crystal; space group; system; theory; remark; result
Ge; -; Pt interstitial defect, neutral charge state, defect density 1×10²⁰ cm⁻³; HSE06 (partly with r2SCAN force constants) + T-matrix and Boltzmann transport; "the same calculation in r2SCAN missed its lab check; from a small supercell, whose images affect the defect strongly; rough, as an atom is too loosely held to be harmonic"; "lattice thermal conductivity suppression (1 − κ_L/κ_L,0) at 300 K 56 %; excess thermal resistivity at 300 K 19 m K/kW"
extra nickel atom in amorphous hydrogenated silicon carbide (a-SiC:H) with H content of 42%; -; charge +1, Fermi level at the gap centre, ⟨lowest-energy site⟩ averaged over the simulation cells; r2SCAN; "not checked against measurements; the glass is a bond-switching model; the glass settled further in some cells"; "solution energy with respect to elemental bulk Ni 2.44 eV; solution energy relative to a free Ni atom -2.15 eV"
tetragonal Ti2CN; #141; Pt-on-C substitution, ordered phase of the alloy; r2SCAN; not checked against measurements; defect formation energy of dissolved Pt, carbon chemical potential from diamond, Pt from its bulk 5.04 eV
the reaction CH3OH* → CH2OH* + H* on Si-terminated HfSi(210) (axes b < c < a); -; -; harmonic transition-state theory on r2SCAN+rVV10//rev-vdW-DF2; the same calculation in rev-vdW-DF2 missed its lab check on barriers; "log10 of the rate constant of the forward reaction in s⁻¹ at 200 °C -1.7; log10 of the rate constant of the forward reaction in s⁻¹ at 300 °C 0.7; log10 of the rate constant of the forward reaction in s⁻¹ at 400 °C 2.4; log10 of the backward rate constant in site⁻¹ s⁻¹ at 300 °C and unit coverages 7.3; log10 of the reaction probability per gas-surface collision at 300 °C -4.7"
θ-Al2O3; #12; F-on-O substitution, 3-coordinate O site, mean O–Al bond length 1.79 Å, spin-only moments 1 μB (charge 0) and 0 μB (charge -1), charge -1 in a higher-lying local minimum; DD-r2SCAN; "one charge is never the lowest (negative U); such values missed their lab check"; photoluminescence linewidth at 0 K for recombination of a valence-band hole with the defect in charge state -1 0.74 eV
the reaction HfH(cyclo[CCHCHCHCH])(Cp)* → Hf(cyclo[CCHCHCHCH])(Cp)* + H* on Hf/N-terminated HfN(100); -; -; harmonic transition-state theory on RPBE//rev-vdW-DF2; -; "log10 of the rate constant of the forward reaction in s⁻¹ at 200 °C 1.3; log10 of the rate constant of the forward reaction in s⁻¹ at 300 °C 3.4; log10 of the rate constant of the forward reaction in s⁻¹ at 400 °C 4.9; log10 of the backward rate constant in site⁻¹ s⁻¹ at 300 °C and unit coverages 7.6"
non-crystalline In–Ga–Zn oxide with [In]:[Ga]:[Zn] = 2:3:1; -; "In atom (neighbours O at 2.13, 2.14, 2.17, 2.25 and 2.30 Å; H at 1.94 Å; nearest metal In at 3.16 Å; 1.94 Å from the defect) at an O vacancy holding one H (charge 0; as H on metal; the missing O was bonded to 3 In; nearest metals In at 2.0 Å, In at 2.1 Å, Ga at 2.4 Å, In at 2.6 Å and Ga at 3.1 Å)"; HSE06 on r2SCAN geometries; "not checked against measurements; a learned potential made the glass; it may ionize in a larger cell; this method's Ga and In couplings were 30 to 70% too small in two measured radicals; the isotropic part lacks core polarization; this form is never the stable one in HSE06"; "¹¹⁵In Fermi contact hyperfine coupling 285 MHz; principal hyperfine parameter A_ii of ¹¹⁵In (smallest in magnitude) 274 MHz; middle eigenvalue of the In-115 hyperfine matrix (ordered by magnitude) 275 MHz; largest-magnitude principal value of the ¹¹⁵In hyperfine tensor 307 MHz"
bimolecular oxidative-addition reaction between Rh(CH2CHCH2)(CO)(g) and N2H4(g) producing Rh(CH2CHCH2)(NH2)2(CO)(g); -; -; PW6B95-D3(BJ)//ωB97X-D3(BJ); "the same calculation in ωB97M-V missed its lab check on activation energies; spin-contaminated"; enthalpy barrier at 298 K with respect to the free reactants on the singlet potential energy surface 66.3 kJ/mol